{"formula": "C54 TiSi2 with Sn substituted on Ti sites at the (113) twin boundary", "case": "in place of one titanium atom 2.0 Å off the boundary plane, one impurity atom per 0.72 nm², indexed with a < b < c", "xc": "r2SCAN", "remark": "not checked against measurements", "E_seg relative to a substitutional site in bulk TiSi2 (negative if bound) [eV]": -0.51}